Calculated properties

## gaseous MoOCl4, name: tetrachlorooxomolybdenum
ωB97M-V//ωB97X-D3(BJ) results
remark: not checked against measurements
vertical ionization energy: 11.12 eV
AIE: 10.19 eV
vertical electron affinity (VEA): 4.35 eV
EA_adiab: 4.64 eV
VDE (anion): 4.80 eV

## gaseous NiH, name: nickel monohydride
r²SCAN-D4//ωB97X-D3(BJ) results
remark: not checked against measurements
vertical ionization energy: 8.53 eV
AIE: 8.54 eV
vertical electron affinity (VEA): 0.57 eV

## gaseous TaCl, name: tantalum monochloride
PBE0-D3(BJ)//ωB97X-D3(BJ) results
remark: not checked against measurements; includes a large, rough spin-orbit shift; a ground state's spin is unsure
vertical ionization energy: 7.36 eV
AIE: 7.27 eV

## gaseous TeO(OH)2, name: dihydroxooxotellurium
PBE0-D3(BJ)//ωB97X-D3(BJ) results
remark: not checked against measurements
vertical ionization energy: 10.31 eV
AIE: 9.90 eV
EA_adiab: 1.19 eV
VDE (anion): 2.77 eV

## gaseous NF2Br, name: bromodifluoroamine
PBE0-D3(BJ)//ωB97X-D3(BJ) results
vertical ionization energy: 11.34 eV

## gaseous RhO, name: rhodium monoxide
B2GP-PLYP-D3(BJ)//ωB97X-D3(BJ) results
remark: not checked against measurements
vertical ionization energy: 8.89 eV
AIE: 8.68 eV
vertical electron affinity (VEA): 1.44 eV
EA_adiab: 1.45 eV
VDE (anion): 1.45 eV

## gaseous Zn(iPr), name: isopropylzinc
CCSD(T)//ωB97X-D3(BJ) results
remark: not checked against measurements
vertical ionization energy: 6.86 eV
AIE: 6.75 eV
vertical electron affinity (VEA): 0.77 eV
EA_adiab: 0.84 eV
VDE (anion): 0.90 eV

## gaseous TeF3, name: tellurium trifluoride
ωB97M-V//ωB97X-D3(BJ) results
remark: not checked against measurements
vertical ionization energy: 10.66 eV
AIE: 8.49 eV
vertical electron affinity (VEA): 2.71 eV
VDE (anion): 3.26 eV

## gaseous H2NO, name: aminoxyl radical
r²SCAN-D4//ωB97X-D3(BJ) results
remark: not checked against measurements
vertical ionization energy: 9.80 eV
AIE: 9.40 eV
EA_adiab: -0.06 eV
VDE (anion): 0.48 eV

## gaseous MoF5(NHtBu), name: (tert-butylamido)pentafluoromolybdenum
r²SCAN-D4//ωB97X-D3(BJ) results
remark: not checked against measurements
vertical ionization energy: 10.09 eV
vertical electron affinity (VEA): 2.35 eV
EA_adiab: 3.09 eV
VDE (anion): 3.33 eV

## gaseous WOBr2, name: dibromooxotungsten
r²SCAN-D4//ωB97X-D3(BJ) results
remark: not checked against measurements; a ground state's spin is unsure
vertical ionization energy: 8.52 eV
AIE: 8.32 eV
vertical electron affinity (VEA): 1.80 eV
EA_adiab: 1.85 eV

## gaseous ZrH2F, name: fluorodihydridozirconium
r²SCAN-D4//ωB97X-D3(BJ) results
remark: not checked against measurements
vertical ionization energy: 7.84 eV
AIE: 7.54 eV
vertical electron affinity (VEA): 0.71 eV

## gaseous BMe(NH2)2, name: diamino(methyl)borane
CCSD(T)//ωB97X-D3(BJ) results
vertical ionization energy: 9.31 eV

## gaseous TiCl3(OEt), name: trichloro(ethoxo)titanium
PBE0-D3(BJ)//ωB97X-D3(BJ) results
remark: not checked against measurements
vertical ionization energy: 10.69 eV
vertical electron affinity (VEA): 1.44 eV
EA_adiab: 2.13 eV
VDE (anion): 2.72 eV

## gaseous NH, name: imidogen
ωB97M-V//ωB97X-D3(BJ) results
remark: not checked against measurements
vertical ionization energy: 13.48 eV
vertical electron affinity (VEA): 0.30 eV
EA_adiab: 0.31 eV
VDE (anion): 0.30 eV

## gaseous TiCp, name: (cyclopentadienyl)titanium
CCSD(T)//ωB97X-D3(BJ) results
remark: not checked against measurements; a ground state's spin is unsure
vertical ionization energy: 5.68 eV
AIE: 5.58 eV
vertical electron affinity (VEA): 0.54 eV
EA_adiab: 0.59 eV
VDE (anion): 0.64 eV

## gaseous SiCl3(dmae), name: trichloro(2-dimethylaminoethoxy)silane
r²SCAN-D4//ωB97X-D3(BJ) results
remark: not checked against measurements
vertical ionization energy: 8.37 eV
AIE: 7.47 eV
EA_adiab: 0.48 eV
VDE (anion): 2.28 eV

## gaseous AsHF, name: fluorohydridoarsenic
B2GP-PLYP-D3(BJ)//ωB97X-D3(BJ) results
remark: not checked against measurements
vertical ionization energy: 9.29 eV
AIE: 9.21 eV
vertical electron affinity (VEA): 1.02 eV
EA_adiab: 1.14 eV
VDE (anion): 1.21 eV

## gaseous RhCp(C4H6), name: (butadiene)(cyclopentadienyl)rhodium
ωB97M-V//ωB97X-D3(BJ) results
remark: not checked against measurements
vertical ionization energy: 7.27 eV
AIE: 6.78 eV

## gaseous TaHF3, name: trifluorohydridotantalum
B2GP-PLYP-D3(BJ)//ωB97X-D3(BJ) results
remark: not checked against measurements
vertical ionization energy: 8.46 eV
AIE: 7.61 eV
vertical electron affinity (VEA): 0.48 eV
EA_adiab: 1.22 eV
VDE (anion): 2.02 eV

## gaseous ReO3(OH), name: hydroxotrioxorhenium
B2GP-PLYP-D3(BJ)//ωB97X-D3(BJ) results
remark: not checked against measurements; spin-contaminated
vertical ionization energy: 12.44 eV

## gaseous Mo(CO)3(CNMe), name: tricarbonyl(methyl isocyanide)molybdenum
ωB97M-V//ωB97X-D3(BJ) results
vertical ionization energy: 7.21 eV

## gaseous Al(OAc)3, name: tris(acetato)aluminium
PBE0-D3(BJ)//ωB97X-D3(BJ) results
remark: not checked against measurements
vertical ionization energy: 10.55 eV
ionization energy (adiabatic, cation rearranged): 9.44 eV

## gaseous TiF, name: titanium monofluoride
B2GP-PLYP-D3(BJ)//ωB97X-D3(BJ) results
vertical ionization energy: 6.93 eV

## gaseous Co(EtCp)2, name: bis(ethylcyclopentadienyl)cobalt
PBE0-D3(BJ)//ωB97X-D3(BJ) results
remark: the double hybrid and the other functionals disagree
vertical ionization energy: 5.42 eV
AIE: 5.19 eV

## gaseous IrF6, name: iridium hexafluoride
r²SCAN-D4//ωB97X-D3(BJ) results
remark: not checked against measurements
vertical ionization energy: 12.59 eV
AIE: 12.61 eV

## gaseous PtCl2, name: platinum dichloride
r²SCAN-D4//ωB97X-D3(BJ) results
remark: not checked against measurements
vertical ionization energy: 10.46 eV
AIE: 10.44 eV
vertical electron affinity (VEA): 3.13 eV
EA_adiab: 3.23 eV
VDE (anion): 3.38 eV

## gaseous BCl(NH2)2, name: diaminochloroborane
r²SCAN-D4//ωB97X-D3(BJ) results
remark: this method's mean absolute error is over its lab check's limit
vertical ionization energy: 9.44 eV

## gaseous 1-C6H12, name: 1-hexene
ωB97M-V//ωB97X-D3(BJ) results
vertical ionization energy: 9.52 eV
AIE: 9.15 eV

## gaseous BeF, name: beryllium monofluoride
r²SCAN-D4//ωB97X-D3(BJ) results
remark: not checked against measurements
vertical ionization energy: 9.20 eV
AIE: 9.16 eV
vertical electron affinity (VEA): 0.85 eV
EA_adiab: 0.88 eV
VDE (anion): 0.91 eV

## gaseous La(OMe)3, name: trimethoxolanthanum
PBE0-D3(BJ)//ωB97X-D3(BJ) results
remark: not checked against measurements
vertical ionization energy: 8.60 eV
AIE: 8.12 eV
vertical electron affinity (VEA): 0.40 eV
EA_adiab: 0.47 eV
VDE (anion): 0.61 eV

## gaseous Se(SiMe3)Cl, name: chloro(trimethylsilyl)selenium
PBE0-D3(BJ)//ωB97X-D3(BJ) results
remark: not checked against measurements
vertical ionization energy: 8.51 eV
AIE: 8.24 eV
vertical electron affinity (VEA): 0.41 eV
EA_adiab: 1.77 eV
VDE (anion): 3.22 eV